Compound, System, Method, Remark, "Electron affinity from the bulk CBM, averaged over both surfaces [eV]"
freestanding (001)-oriented monoclinic HfO2 (P21/c) thin film with a thickness of 6 cation layers, "surface excess of 1 O per 26 Å² on each side, as peroxo species", HSE06 on r2SCAN+rVV10 geometries, not checked against measurements; the k-mesh can miss a band edge, 3.00
isolated slab with 8 metal-atom layers built from bulk P42/nmc Hf0.5Zr0.5O2 in the (112) orientation, "indexed with a = 3.6 Å, b = 3.6 Å, c = 5.2 Å, alternating Hf/Zr planes, (2×1) surface cell, unpassivated", one-shot HSE06 on r2SCAN+rVV10 orbitals and geometries, not checked against measurements; it may have no barrier to the lower form; only metastable; the k-mesh can miss a band edge, 1.85
a free-standing (101) film of 5 cation layers cut from tetragonal (P42/nmc) ZrO2, "indexed on a 3.6 × 3.6 × 5.2 Å cell, with 1 × (O added as a peroxide) on each face per 45 Å² cell", r2SCAN+rVV10, not checked against measurements; the k-mesh can miss a band edge, 3.61